First-principles data

* a single In adatom on bare cubic TaN(100), distorted: rev-vdW-DF2 (remark: a soft, vacancy-free slab, unlike the real crystal) nearest-neighbour distance to N at the preferred adsorption site 2.39 Å, adsorption height at the most stable site, measured from the clean surface's topmost atom 1.90 Å, atoms-in-molecules (AIM) charge at the lowest-energy site 0.06 e, magnitude of the adatom's Hirshfeld magnetic moment (spin only) at the lowest-energy site 0.00 μB
* Pd adatom on bare AlN(10-10): r2SCAN+rVV10 nearest-neighbour distance to N at the preferred adsorption site 2.07 Å, adsorption height at the most stable site, measured from the clean surface's topmost atom 1.66 Å, atoms-in-molecules (AIM) charge at the lowest-energy site -0.26 e, magnitude of the adatom's Hirshfeld magnetic moment (spin only) at the lowest-energy site 0.00 μB
* a single Y adatom on bare β-Si3N4(0001): r2SCAN+rVV10 (remark: the surface is metastable, as it has a lower form) dTS(ad–N), shortest, lowest-barrier hop 2.05 Å, saddle-point height over the outermost atom of the clean surface, lowest-energy hopping path 1.46 Å, atoms-in-molecules (AIM) charge at the saddle point of the minimum-barrier hop 1.65 e, magnitude of the adatom's Hirshfeld spin moment at the transition state of the lowest-barrier hop 0.14 μB